DFT results

1. ottemannite (Sn2S3) (Pnma, No. 62): r2SCAN meta-GGA volumetric mass density 4.45 g/cm³, ΔE vs. competing phases -1 meV atom⁻¹, atomization energy per atom 3.57 eV per atom [lab value: density 4.87 g/cm³ (ottemannite, synthetic)]
2. Ba8Cu8O19 (P1): r2SCAN meta-GGA volumetric mass density 6.16 g/cm³, ΔE vs. competing phases 39 meV atom⁻¹, atomization energy per atom 4.66 eV per atom, electronic DOS g(E_F) 0.16 per eV per atom
3. orthorhombic Lu2W3O12: r2SCAN meta-GGA volumetric mass density 5.29 g/cm³, ΔE vs. competing phases -5 meV atom⁻¹, atomization energy per atom 6.75 eV per atom
4. scandium hafnium nitride (Sc4HfN5) (I4/m, No. 87), no spin: r2SCAN meta-GGA volumetric mass density 6.25 g/cm³, atomization energy per atom 6.83 eV per atom, electronic DOS g(E_F) 0.139 per eV per atom
5. lutetium copper iron oxide (Lu24Cu7FeO48) (P-1, No. 2): r2SCAN+U volumetric mass density 9.29 g/cm³, ΔE vs. competing phases 41 meV atom⁻¹
6. barium tin telluride (Ba2SnTe5) (Pnma, No. 62): r2SCAN+rVV10 volumetric mass density 5.85 g/cm³, ΔE vs. competing phases 5 meV atom⁻¹, atomization energy per atom 3.73 eV per atom [lab value: Ba2SnTe5 (orthorhombic): density 5.953 g/cm³ (single crystal, calculated from lattice parameters, X-ray)]
7. Cd5Te4Se (I-4, No. 82): r2SCAN+rVV10 volumetric mass density 5.75 g/cm³, ΔE vs. competing phases 5 meV atom⁻¹, atomization energy per atom 2.49 eV per atom
8. calcium arsenide (Ca3As2) (R-3c, No. 167): r2SCAN meta-GGA volumetric mass density 2.89 g/cm³, ΔE vs. competing phases 45 meV atom⁻¹, atomization energy per atom 3.73 eV per atom [lab value: Ca3As2 (phase not stated): density 3.031 g/cm³ (298 K)]
9. lead sulfide (PbS2) (I4/mcm, No. 140): r2SCAN meta-GGA volumetric mass density 6.29 g/cm³, ΔE vs. competing phases 44 meV atom⁻¹
10. ScNiAsO (P4/nmm, No. 129): r2SCAN meta-GGA volumetric mass density 5.81 g/cm³, ΔE vs. competing phases 149 meV atom⁻¹, atomization energy per atom 5.45 eV per atom, electronic DOS g(E_F) 0.51 per eV per atom
11. Sr2GeS4 (P21/m): r2SCAN meta-GGA volumetric mass density 3.52 g/cm³, ΔE vs. competing phases -43 meV atom⁻¹, atomization energy per atom 4.39 eV per atom [lab value: density 3.56 g/cm³ (monoclinic, calculated from X-ray cell)]
12. Zr8C4O (P-4m2): r2SCAN meta-GGA volumetric mass density 6.40 g/cm³, ΔE vs. competing phases 73 meV atom⁻¹, atomization energy per atom 7.13 eV per atom, electronic DOS g(E_F) 0.42 per eV per atom
13. Rb2SbBr5 (I4mm, No. 107): r2SCAN+rVV10 volumetric mass density 3.96 g/cm³, ΔE vs. competing phases 27 meV atom⁻¹, atomization energy per atom 2.83 eV per atom
14. NbCoRu intermetallic (I4mm, No. 107): r2SCAN meta-GGA volumetric mass density 9.69 g/cm³, ΔE vs. competing phases 120 meV atom⁻¹, atomization energy per atom 5.90 eV per atom, electronic DOS g(E_F) 0.60 per eV per atom
15. Ba3CoSb2O9 (P63/mmc, No. 194): r2SCAN+U volumetric mass density 6.59 g/cm³, ΔE vs. competing phases -45 meV atom⁻¹
16. yttrium cobalt boride (Y5Co2B6) (R-3m, No. 166): r2SCAN+rVV10 volumetric mass density 5.35 g/cm³, ΔE vs. competing phases -14 meV atom⁻¹, atomization energy per atom 5.88 eV per atom, electronic DOS g(E_F) 0.36 per eV per atom